First-principles data

Zr2Ta2WC5 [Cm, #8], neutral vacant C site (site 3 of 5), 30-atom cell, from the pure elements
functional: r2SCAN+rVV10
formation energy: 1.1 eV

TiSn3S6Se2 [R-3m, #166], neutral vacant S site, 24-atom cell, from the pure elements
functional: HSE06
remark: doubtful: it includes the strain energy of another functional's geometry
formation energy: 1.1 eV

MgScPtCu [F-43m], neutral Pt vacancy, 32-atom cell, from the pure elements
functional: r2SCAN+D3(BJ)
formation energy: 3.0 eV

Sc2IrCrO8 [Cmmm, #65], neutral vacant O site (next to 1 Cr and 2 Sc), 24-atom cell, from the pure elements
functional: mBEEF
remark: doubtful: it includes the strain energy of another functional's geometry
formation energy: 2.2 eV

Zr7CN6 [C2/m], neutral N vacancy (site 2 of 3), 42-atom cell, from the pure elements
functional: HSE06
remark: doubtful: it includes the strain energy of another functional's geometry
formation energy: 3.1 eV

PdCu4 [C2/m, #12], neutral B interstitial defect, 30-atom cell, Pd-rich
functional: SevenNet-l3i5 (machine-learned potential)
formation energy: 1.1 eV

TaPt6Al [P4/mmm], neutral Al vacancy, 32-atom cell, from the pure elements
functional: MACE-MPA-0 (machine-learned potential)
formation energy: 2.6 eV

K3SiTe3 [C2/m, #12], neutral vacant Te site (7-fold site), 28-atom cell, from the pure elements
functional: PET-OMat-S (machine-learned potential)
formation energy: 1.8 eV

CuCdAlS3 [Cm, #8], neutral vacant Al site, 36-atom cell, from the pure elements
functional: r2SCAN
formation energy: 4.6 eV

Si2CGe [Pmc21, #26], neutral vacant Ge site (site 2 of 2), 32-atom cell, from the pure elements
functional: GAM
remark: doubtful: it includes the strain energy of another functional's geometry
formation energy: 0.3 eV

Be12Nb [I4/mmm, #139], neutral Be antisite on the Nb site, 52-atom cell, Nb-rich
functional: r2SCAN+D3(BJ)+SOC
formation energy: 3.9 eV

orthorhombic distrontium silicide, neutral vacant Sr site (3-fold site), 24-atom cell, Sr-rich
functional: PET-OMat-S (machine-learned potential)
formation energy: 1.9 eV